## hexagonal GaCoLa3S7 (space group P63, #173), point defect V_S⁰ (site 3 of 3), supercell size: 24 atoms
DFT-r2SCAN results
total spin magnetic moment of the cell: 6 Bohr magnetons
max. atomic spin moment ms: 2.490 Bohr magnetons

## monoclinic SnGe5Si8 (space group Cm, #8), point defect V_Ge⁰ (next to 3 Ge and 1 Si), supercell size: 42 atoms
DFT-r2SCAN results
remark: doubtful: the moment doesn't fit the electron count, so bands are partly filled on this k-mesh
total spin magnetic moment of the cell: 1.167 Bohr magnetons
max. atomic spin moment ms: 0.256 Bohr magnetons

## trigonal AlIn5P5Sb (space group P3m1, #156), point defect V_Al⁰, supercell size: 48 atoms
DFT-PBEsol results
remark: doubtful: the moment doesn't fit the electron count, so bands are partly filled on this k-mesh
total spin magnetic moment of the cell: 1.254 Bohr magnetons
max. atomic spin moment ms: 0.278 Bohr magnetons

## monoclinic PbZrSr2O6 (space group P21/c, #14), point defect Bi_Zr, substituted fraction x = 1/4
DFT (LDA) results
remark: doubtful: the moment doesn't fit the electron count, so bands are partly filled on this k-mesh
total spin magnetic moment of the cell: 0.780 Bohr magnetons
max. atomic spin moment ms: 0.110 Bohr magnetons

## orthorhombic sodium peroxide (NaO) (space group Cmce, #64), point defect F_i⁰, supercell size: 32 atoms
DFT-PBEsol results
total spin magnetic moment of the cell: 0.995 Bohr magnetons
max. atomic spin moment ms: 0.093 Bohr magnetons

## delafossite LaCuO2 (space group R-3m), V substituting for Cu, 1 in 8
r²SCAN+rVV10 results
total spin magnetic moment of the cell: 2 Bohr magnetons

## CuAu-ordered copper indium sulfide, point defect Mo_In, substituted fraction x = 1/8
DFT-PBEsol results
total spin magnetic moment of the cell: 1 Bohr magnetons
max. atomic spin moment ms: 0.603 Bohr magnetons

## 2H-YCuO2 (space group P63/mmc), Br substituting for O, 1 in 16
DFT-PBEsol results
total spin magnetic moment of the cell: 0.999 Bohr magnetons
max. atomic spin moment ms: 0.140 Bohr magnetons

## orthorhombic copper germanate, point defect Te_Cu, substituted fraction x = 1/8
BEEF-vdW results
remark: not the ground state; doubtful
total spin magnetic moment of the cell: 5 Bohr magnetons
max. atomic spin moment ms: 0.599 Bohr magnetons

## triclinic strontium metasilicate (SrSiO3) (space group P-1, #2), point defect Fe_Si (site 3 of 3), substituted fraction x = 1/6
AM05+U results
total spin magnetic moment of the cell: 4 Bohr magnetons
max. atomic spin moment ms: 3.627 Bohr magnetons

## triclinic Li2Cr9Si16 (space group P1, #1), dopants far apart
DFT-PBEsol results
remark: doubtful: the moment doesn't fit the electron count, so bands are partly filled on this k-mesh
total spin magnetic moment of the cell: 2.721 Bohr magnetons
max. atomic spin moment ms: 0.385 Bohr magnetons

## orthorhombic ordered Mg0.25Zn0.75O (space group Pmc21, #26), point defect P_O (site 3 of 4), substituted fraction x = 1/16
PBEsol+U results
remark: doubtful
total spin magnetic moment of the cell: 0.371 Bohr magnetons
max. atomic spin moment ms: 0.097 Bohr magnetons

## trigonal AlGa2BP4 (space group P3m1, #156), point defect V_Ga⁰ (site 1 of 2), supercell size: 32 atoms
DFT-PBEsol results
remark: doubtful
total spin magnetic moment of the cell: 0.999 Bohr magnetons

## rhombohedral AlLuB2O6 (space group R-3, #148), point defect Sn_Al, substituted fraction x = 1/4
vdW-DF2 results
total spin magnetic moment of the cell: 0.994 Bohr magnetons
max. atomic spin moment ms: 0.394 Bohr magnetons

## tetragonal InCr2S4 (space group I41/amd, #141), point defect Sn_Cr, substituted fraction x = 1/8
DFT-HSE06 results
total spin magnetic moment of the cell: 22.38 Bohr magnetons
max. atomic spin moment ms: 3.258 Bohr magnetons

## tetragonal ordered In0.25Al0.75P0.5As0.5 (space group P-4m2, #115), point defect Si_Al (next to 2 As and 2 P), substituted fraction x = 1/12
optB86b-vdW results
remark: doubtful
total spin magnetic moment of the cell: 0.357 Bohr magnetons
max. atomic spin moment ms: 0.039 Bohr magnetons